## Sb in +3.5% strained Si(001) in the presence of As (Δμ = −0.1 eV)
DFT (r2SCAN) results
γ_surf: 0.651 J/m²
chemical potential Δμ at clearing: -0.881 eV
average of the surface stress: 2.00 N/m
chemical-potential margin to the nearest phase boundary: 0.70 eV
segregation energy (E_segr): -1.12 eV